Calculated properties

r2SCAN gives RbGe₃TaO₉ in #188 a bulk over shear modulus of 1.84, a longitudinal sound speed of 5.16 km/s, a transverse sound speed of 2.89 km/s, a mean sound speed of 3.22 km/s, a Debye temperature of 382 K and a minimum lattice thermal conductivity of 0.97 W/(m K).

r2SCAN predicts that Sc6Ga2CN in Fm-3m (remark: metallic, and in good metals electrons carry most of the heat) has a bulk over shear modulus of 1.20, a longitudinal sound speed of 7.55 km/s, a transverse sound speed of 4.75 km/s, a mean sound speed of 5.23 km/s, a Debye temperature of 603 K and a minimum lattice thermal conductivity of 1.4 W/(m K).

r2SCAN gives La₇Ta₃W₄O₃₀ in #2 a bulk over shear modulus of 2.07, a longitudinal sound speed of 5.17 km/s, a transverse sound speed of 2.80 km/s, a mean sound speed of 3.12 km/s, a Debye temperature of 393 K and a minimum lattice thermal conductivity of 1.1 W/(m K).

r2SCAN predicts that BaBiO₂Cl in #63 has a bulk over shear modulus of 2.02, a longitudinal sound speed of 3.36 km/s, a transverse sound speed of 1.83 km/s, a mean sound speed of 2.04 km/s, a Debye temperature of 217 K and a minimum lattice thermal conductivity of 0.50 W/(m K).